DFT results

Crystal	Space group	Theory	Remark	Result
AgAsBaS4	I-4	r2SCAN+rVV10	-	theoretical smallest direct gap 1.88 eV
AlNi6Zn2	P-62m	DFT-r2SCAN	-	N(E_F) 0.57 per eV per atom
F10HSSb	P21/c	r2SCAN+rVV10	-	modulus of the hydrogen nuclear quadrupole coupling e²Qq/h 0.259 MHz; highest-frequency H NQR line 0.195 MHz; V_zz at the S nucleus -23.1 ×10²¹ V/m²; η_Q(S) 0.01; modulus of the sulfur nuclear quadrupole coupling e²Qq/h 38.7 MHz; highest-frequency S NQR line 19.3 MHz
Co3Mo3N	Fd-3m	DFT-r2SCAN	metallic, and in good metals electrons carry most of the heat	B/G 2.42; longitudinal speed of sound 6.47 km/s; shear wave velocity 3.34 km/s; average elastic wave velocity v_m 3.74 km/s; Θ_D 487 K; minimum lattice thermal conductivity 1.4 W/mK
Ba2GdSbO6	R-3	DFT-r2SCAN	-	formation energy per atom -2.90 eV per atom
CaCd2Cu9	P4/mbm	DFT-r2SCAN	-	unscreened intraband plasma energy 5.67 eV; smallest eigenvalue of the unscreened plasma frequency tensor 5.14 eV; Q_LSP (−ε′/ε″) at 633 nm 1.6; solar absorptance of an opaque sample 22 %; fraction of daylight transmitted by a 10-nm-thick film 37 %; interband ε_2 averaged over 800–2500 nm 47
K4Na2Pd(HIO6)2·8H2O	P-1	DFT-r2SCAN	-	3p orbital population per K atom (occupied states) 6.0; VBM-referenced center of mass of the occupied K 3p partial DOS -12.56 eV; 4d orbital population per Pd atom (occupied states) 8.5; VBM-referenced center of mass of the occupied Pd 4d partial DOS -1.42 eV; 1s orbital population per H atom (occupied states) 0.4; VBM-referenced center of mass of the occupied H 1s partial DOS -7.66 eV
As2CsCu3Na2	R-3m	r2SCAN+SOC	-	valence-band spin-splitting energy 0.00 meV; valence-band linear Rashba/Dresselhaus spin-splitting coefficient 0.00 eV Å; CB spin splitting 0.00 meV; linear spin-splitting coefficient of the conduction band 0.00 eV Å
Ba2CuO6W	C2/m	r2SCAN shifted to the HSE06 gap	-	photon energy hν at the 1 per micron onset of direct absorption 3.56 eV; theoretical energy difference ΔE (absorption onset minus band gap) 0.03 eV; photon energy hν at the 10 per micron onset of direct absorption 4.09 eV; coefficient of direct absorption for 589 nm light 0.00 per μm; maximum theoretical PV efficiency for a 0.5-micrometer-thick absorber (direct absorption only) 0.7 %
C9H11NO3S	P21/m	r2SCAN+rVV10 shifted to the HSE06 gap	-	refractive index along the b axis at 589 nm 1.54; 589 nm refractive index along an indicatrix axis inclined at 15° to a 1.88; index of refraction at 589 nm for light polarized 32° from the c-axis 1.95
C8H20N10Ni	P21/c	r2SCAN+rVV10	-	energy separation between the two highest valence bands 0.00 eV
Hf2MnRu	P4/mmm	DFT-r2SCAN	-	modulus of the manganese nuclear quadrupole coupling e²Qq/h 5.10 MHz; highest-frequency Mn NQR line 1.53 MHz; V_zz at the Ru nucleus -3.19 ×10²¹ V/m²; η_Q(Ru) 0.00; modulus of the ruthenium nuclear quadrupole coupling e²Qq/h 35.5 MHz; highest-frequency Ru NQR line 10.6 MHz
CdO8Pu2	C2/m	DFT-r2SCAN	-	conduction-band density-of-states effective mass 14 m0; N_c at 300 K 1.3e+21 per cm³; gap to the next-higher conduction band in the same spin channel 0.00 eV; valence-band hole effective mass 3.9 m0; valence band DOS mass 3.7 m0; N_v at 300 K 1.8e+20 per cm³
CrMo2Te6	C2/m	r2SCAN+rVV10	-	N(E_F) including spin-orbit coupling 0.32 per eV per atom
BiNaO2	C2/c	DFT-r2SCAN	-	elastic tensor component C44 25.4 GPa; elastic tensor component C55 47.0 GPa; elastic tensor component C66 14.7 GPa; elastic tensor component C15 -7.1 GPa; elastic tensor component C25 0.9 GPa; elastic tensor component C35 -9.2 GPa
Ca2GeIr3	R-3m	DFT-r2SCAN	-	V_zz at the Ca nucleus -0.90 ×10²¹ V/m²; η_Q(Ca) 0.00; modulus of the calcium nuclear quadrupole coupling e²Qq/h 0.891 MHz; highest-frequency Ca NQR line 0.191 MHz; V_zz at the Ge nucleus -5.18 ×10²¹ V/m²; η_Q(Ge) 0.00